First-principles data

BiSbTe3, nanosheet, ε_biax = +1.5% in plane / revPBE / calculated bandgap energy 0.7 eV